r2SCAN meta-GGA gives Mg3SnZn8 (space group P3m1, trigonal) a C_abs/V of a small sphere in water (400–700 nm) of 5.1 μm²/μm³ and a C_abs/V of a small sphere in water (700–1350 nm) of 1.6 μm²/μm³.
r2SCAN+rVV10 predicts that La4IrPS2 (space group P2/m) has a C_abs/V of a small sphere in water (400–700 nm) of 8.7 μm²/μm³ and a C_abs/V of a small sphere in water (700–1350 nm) of 9.6 μm²/μm³.